First-principles data

compound; symmetry; method; result
orthorhombic Al3AsInSb3; Amm2, no. 38; PET-MAD-S 1.6 (machine-learned potential); "arithmetic mean of the Voigt and Reuss shear moduli 25.89 GPa; isotropic Young's modulus in the Voigt–Reuss–Hill (VRH) scheme 66.59 GPa; Poisson's ratio from the Hill-averaged bulk and shear moduli 0.286; theoretical Vickers hardness (Hv, empirical model) 3.910 GPa; longitudinal acoustic velocity (polycrystalline average) 4.367 km/s; transverse acoustic velocity vT in polycrystalline form 2.391 km/s"
monoclinic barium strontium silver telluride Ba3SrAg4Te6; Cm, no. 8; PET-OMAD-S (machine-learned potential); "arithmetic mean of the Voigt and Reuss shear moduli 17.24 GPa; isotropic Young's modulus in the Voigt–Reuss–Hill (VRH) scheme 44.70 GPa; Poisson's ratio from the Hill-averaged bulk and shear moduli 0.296; longitudinal acoustic velocity (polycrystalline average) 3.050 km/s; transverse acoustic velocity vT in polycrystalline form 1.641 km/s; θD^el 172.8 K"